{"compound": "Al₅GaAs₄Sb₂", "space_group": "P1", "system": "(100) biaxial strain, ε = -2%", "method": "DFT-PBE", "harmonic average of the effective mass of holes over crystal directions [mₑ]": 0.188, "total energy per atom referenced to zero strain [meV atom⁻¹]": 8.291, "half-trace of the in-plane stress tensor (compression negative) [GPa]": -2.602}
{"compound": "GeBi₄Te₇", "space_group": "P3̄m1", "system": "under uniaxial strain of +3.6% in the [112̄0] direction, other dimensions fixed", "method": "rev-vdW-DF2", "harmonic average of the effective mass of holes over crystal directions [mₑ]": 0.110, "total energy per atom referenced to zero strain [meV atom⁻¹]": 8.942, "uniaxial normal stress (compression negative) [GPa]": 2.359}
{"compound": "InAs (indium(III) arsenide)", "space_group": "P6₃mc", "system": "in the InP lattice", "method": "DFT (LDA)", "remark": "doubtful: the gap is so narrow that the bands may be inverted", "harmonic average of the effective mass of holes over crystal directions [mₑ]": 0.047, "experimental value": "unstrained InAs (F-43m): hole mass = 0.41 m_e (298 K)"}
{"compound": "Sc₂AlN₃", "space_group": "P3̄m1", "method": "DFT-r2SCAN", "harmonic average of the effective mass of holes over crystal directions [mₑ]": 0.433, "G_VRH [GPa]": 158.9, "modulus of elasticity (Hill average) [GPa]": 386.9, "C11 [GPa]": 457.5, "C12 [GPa]": 129.3}
{"compound": "Hf₂SnO₆", "space_group": "P3̄m1", "method": "optB88-vdW", "harmonic average of the effective mass of holes over crystal directions [mₑ]": 0.992}
{"compound": "high quartz (silicon dioxide)", "system": "uniaxially strained by +1% along [0001]", "method": "DFT-r2SCAN", "remark": "doubtful", "harmonic average of the effective mass of holes over crystal directions [mₑ]": 2.599}
{"compound": "ordered AlAs₀.₅Sb₀.₅", "space_group": "P3m1", "system": "under uniaxial strain of +2% in the [11̄00] direction, other dimensions fixed", "method": "PBE+D3", "harmonic average of the effective mass of holes over crystal directions [mₑ]": 0.219, "total energy per atom referenced to zero strain [meV atom⁻¹]": 3.474, "uniaxial normal stress (compression negative) [GPa]": 2.046}
{"compound": "ZrSn₂S₆", "space_group": "C2/m", "method": "DFT-PBEsol", "harmonic average of the effective mass of holes over crystal directions [mₑ]": 1.086}
{"compound": "W4SSe7", "space_group": "P3m1", "method": "rev-vdW-DF2", "harmonic average of the effective mass of holes over crystal directions [mₑ]": 1.066}
{"compound": "SnSi5", "space_group": "P3m1", "method": "DFT-r2SCAN", "remark": "doubtful: the gap is so narrow that the bands may be inverted", "harmonic average of the effective mass of holes over crystal directions [mₑ]": 0.193}
{"compound": "ordered Mo₀.₇₅W₀.₂₅S₂", "space_group": "Imm2", "system": "uniaxially strained by +1% along [100]", "method": "GFN1-xTB (tight binding)", "remark": "doubtful: it relaxed to a cell whose proportions differ from the given one's by over 8%", "harmonic average of the effective mass of holes over crystal directions [mₑ]": 0.922, "total energy per atom referenced to zero strain [meV atom⁻¹]": 0.814, "uniaxial normal stress (compression negative) [GPa]": 1.467}
{"compound": "tetragonal PbTiO3", "space_group": "P4mm", "system": "-1.6% uniaxial strain along [110]", "method": "DFT-PBEsol", "harmonic average of the effective mass of holes over crystal directions [mₑ]": 0.477, "total energy per atom referenced to zero strain [meV atom⁻¹]": 1.081, "uniaxial normal stress (compression negative) [GPa]": -2.013}
{"compound": "CuAlGeSe₄", "space_group": "I4̄", "system": "+2% biaxial strain in (100), no Poisson relaxation", "method": "DFT-PBEsol", "harmonic average of the effective mass of holes over crystal directions [mₑ]": 0.282, "total energy per atom referenced to zero strain [meV atom⁻¹]": 5.157, "half-trace of the in-plane stress tensor (compression negative) [GPa]": 1.802}
{"compound": "InGaAlP3", "space_group": "P3m1", "method": "DFT-PBE", "harmonic average of the effective mass of holes over crystal directions [mₑ]": 0.239}
{"compound": "Ta₃VO₁₀", "space_group": "Amm2", "system": "(001) biaxial strain, ε = -1.6%", "method": "DFT-r2SCAN", "harmonic average of the effective mass of holes over crystal directions [mₑ]": 2.084, "total energy per atom referenced to zero strain [meV atom⁻¹]": 4.746, "half-trace of the in-plane stress tensor (compression negative) [GPa]": -2.953}
{"compound": "ScGaSi₂O₇", "space_group": "C2", "method": "DFT (LDA)", "harmonic average of the effective mass of holes over crystal directions [mₑ]": 2.109}
{"compound": "Li3AgC2O6", "space_group": "C2/m", "system": "at 12 GPa", "method": "DFT-PBE", "remark": "doubtful", "harmonic average of the effective mass of holes over crystal directions [mₑ]": 1.436}
{"compound": "Sc3InN4", "space_group": "Cmmm", "system": "-1.2% biaxial strain in the (001) plane", "method": "DFT-PBE", "harmonic average of the effective mass of holes over crystal directions [mₑ]": 0.409, "total energy per atom referenced to zero strain [meV atom⁻¹]": 4.797, "half-trace of the in-plane stress tensor (compression negative) [GPa]": -5.249}
{"compound": "LaZrNO₂", "space_group": "Pmma", "method": "DFT-r2SCAN", "remark": "doubtful", "harmonic average of the effective mass of holes over crystal directions [mₑ]": 0.661}
{"compound": "SnC (tin carbide)", "space_group": "P6₃mc", "method": "DFT-PBEsol", "harmonic average of the effective mass of holes over crystal directions [mₑ]": 0.215}
{"compound": "KAuZrS₃", "space_group": "Cmcm", "method": "LAK", "remark": "doubtful", "harmonic average of the effective mass of holes over crystal directions [mₑ]": 0.726}
{"compound": "Sc₈YInN₁₀", "space_group": "P1̄", "method": "DFT-PBE", "harmonic average of the effective mass of holes over crystal directions [mₑ]": 0.412}
{"compound": "WSO6", "space_group": "P4mm", "method": "DFT (LDA)", "remark": "doubtful", "harmonic average of the effective mass of holes over crystal directions [mₑ]": 1.492}
{"compound": "HgMgC2O6", "space_group": "R-3", "method": "revPBE", "remark": "doubtful", "harmonic average of the effective mass of holes over crystal directions [mₑ]": 2.646}
{"compound": "In3GaAl2N6", "space_group": "P3m1", "method": "DFT-PBEsol", "harmonic average of the effective mass of holes over crystal directions [mₑ]": 0.521}
{"compound": "SnSi5C6", "space_group": "Cm", "system": "+2.4% biaxial strain in the (001) plane, other dimensions held", "method": "DFT-PBE", "harmonic average of the effective mass of holes over crystal directions [mₑ]": 0.561}
{"compound": "ordered Sc₀.₅In₀.₅N", "space_group": "C2/m", "system": "+1.6% biaxial strain in (001), no Poisson relaxation", "method": "DFT-PBEsol", "remark": "doubtful", "harmonic average of the effective mass of holes over crystal directions [mₑ]": 0.560}
{"compound": "Ba₃HfTi₂O₉", "space_group": "P4/mmm", "method": "DFT-PBE", "remark": "doubtful", "harmonic average of the effective mass of holes over crystal directions [mₑ]": 1.217}
{"compound": "anatase (titania)", "method": "DFT-PBEsol", "harmonic average of the effective mass of holes over crystal directions [mₑ]": 1.410, "experimental value": "hole mass = 0.8 m_e (anatase, 298 K)"}
{"compound": "CdSnO2", "space_group": "P4/nmm", "method": "optB88-vdW", "harmonic average of the effective mass of holes over crystal directions [mₑ]": 0.870}
{"compound": "In5Ga3Se5S3", "space_group": "Pm", "method": "PBE+D3", "harmonic average of the effective mass of holes over crystal directions [mₑ]": 0.170}
{"compound": "ordered Sn₀.₁₂₅Si₀.₈₇₅C", "space_group": "Pm", "system": "(001) biaxial strain, ε = -1.5%", "method": "DFT-PBE", "harmonic average of the effective mass of holes over crystal directions [mₑ]": 0.665, "total energy per atom referenced to zero strain [meV atom⁻¹]": 8.572, "half-trace of the in-plane stress tensor (compression negative) [GPa]": -8.339}